DFT results

Compound & Space group & Method & Reflectivity (450 nm) [%] & Reflectivity (550 nm) [%] & Reflectivity (633 nm) [%] & Reflectivity (650 nm) [%] \\
\hline
Sr$_{3}$ScZr$_{2}$As$_{6}$ & C2/m & r²SCAN+rVV10 & 27 & 40 & 41 & 40 \\